- monoclinic zirconium dioxide, H_i–F_i center, charge -1, spin 1/2, about C1 symmetry, nucleus: Zr with 7 O at 2.08 to 2.27 Å, 3.24 Å from the atom with the most spin: HSE06 (remark: hardly checked against measurements for such a metal; this charge is never the stable one; much of the isotropic part may be the PAW potential's error; the isotropic part is numerically unsure by about 3 MHz; the orbital term is left out, and may be large; the isotropic part lacks core polarization) ⁹¹Zr hyperfine interaction tensor eigenvalue closest to zero 15.2 MHz, A(⁹¹Zr) principal value (middle in magnitude) 29.4 MHz, zirconium-91 principal hyperfine coupling (largest in magnitude) 33.1 MHz